glassy InGaZnO$_{4}$, O atom (neighbours Ga at 1.87 Å (which has 4 O), Ga at 1.93 Å (5 O), In at 2.09 Å (5 O); 2.91 Å from the defect) at an O vacancy holding one H (charge +1; as H on metal; the missing O was bonded to 2 In and 1 Ga; nearest metals Ga at 1.8 Å, In at 2.2 Å, In at 3.0 Å, Ga at 3.7 Å and Ga at 3.7 Å) by r²SCAN ΔSCF (remark: not checked against measurements; a learned potential made the glass; without the cell's charged background, about 0.2 eV higher per unit of positive charge) => O 1s binding energy relative to the average for oxygen in the defect-free film 0.14 eV